crystal & symmetry & system & theory & remark & result \\
\hline
Hf3Sc2YN6 & C2/m & neutral Hf vacancy (site 2 of 2), 36-atom cell, from the pure elements & HSE06 & doubtful: it includes the strain energy of another functional's geometry & formation energy 3.38 eV \\
Ni4Cu3Al7 & Amm2 & Cd substituting for Cu (site 2 of 3), 16.7% Cd & LDA & - & density of electronic states g(E) within roughly 0.4 eV on either side of the Fermi level 0.284 states/eV per atom \\
PtY4Se2S & P2/m & neutral Pt vacancy, 32-atom cell & r2SCAN & - & average outward displacement of the defect's nearest neighbors 0.033 Å; max. displacement of host atoms 0.041 Å \\
SrAg2GaSn & Imm2 & neutral Ga interstitial, 25-atom cell & rev-vdW-DF2 & - & density of electronic states g(E) within roughly 0.4 eV on either side of the Fermi level 0.362 states/eV per atom \\
PdYBC & P4/nmm & neutral B vacancy, 32-atom cell & PBEsol & - & density of electronic states g(E) within roughly 0.4 eV on either side of the Fermi level 0.229 states/eV per atom \\
monoclinic silver carbonate & - & Si at the C position, 1 in 6 & PET-OMAD-S (machine-learned potential) & - & substitution energy E_sub -2.98 eV \\
Mn5Si3-type Zr5Si3 & P6_3/mcm & Pt at the Si position, 1 in 12 & PBEsol & - & density of electronic states g(E) within roughly 0.4 eV on either side of the Fermi level 0.633 states/eV per atom \\
Cs2TlTiBr6 & I4/mmm & Se substituting for Br, 1 in 18 & MACE-MPA-0 (machine-learned potential) & - & substitution energy E_sub 0.88 eV \\